Q: What does r2SCAN+rVV10 give for tetragonal Cs2GeI4Cl2 (No. 139)?
A: The E_f is -1.2 eV atom⁻¹.

Q: What does r2SCAN+rVV10 give for Ba2YAlSe5 (P-1)?
A: The E_f is -2.0 eV atom⁻¹.

Task: estimate the r2SCAN result for hexagonal Zr3Ti3B2S4 (No. 187).
Answer: E_f -1.4 eV atom⁻¹

Q: What does PBE give for orthorhombic CeBC3 (No. 55)?
A: The E_f is -0.2 eV atom⁻¹.